First-principles data

Calculations on Bi1 Ca2 Pd5 in I4mm with r²SCAN yield a ħω_p (intraband, unscreened) of 3.67 eV, a smallest principal Drude plasma energy ħω_p of 3.53 eV, a lowest plasmon frequency of 8.88 eV, a plasmonic quality factor −ε_1/ε_2 at 633 nm of 0.07, a percentage of solar radiation absorbed by an opaque slab of 42 % and a T_vis of a 10 nm film of 29 %. With r²SCAN, we obtain for Ni5 Y12 Zn1 in Immm an E_form of -0.25 eV atom⁻¹. Calculations on Ba3 Cu2 Pd7 in R-3m with r²SCAN yield a Ba-5d N(E_F) per eV per Ba atom of 0.14, a Pd-4d N(E_F) per eV per Pd atom of 0.11 and a Cu-3d N(E_F) per eV per Cu atom of 0.039. With r2SCAN+U+rVV10, we obtain for I6 V1 Zr1 in P-31m a nearest-neighbour bond length d(V–I) of 2.84 Å and a nearest-neighbour bond length d(Zr–I) of 2.86 Å.